We ran Boltzmann equation in r2SCAN on RuAsTe (space group P2_1/c) (temperature: 300) and found that its mean phonon thermal conductivity at 300 K calculated with the r2SCAN functional is 22.0 W/m-K.
In experiments on CaAlSiN3 (Cmc21), the density is 3.26 g/cm³ (Eu2+-activated phosphor). We ran r²SCAN on CASN (space group Cc) and found that its density is 3.25 g/cm³, its E_compound − E_competing phases is -27 meV atom⁻¹ and its cohesive energy Ec is 5.65 eV/atom.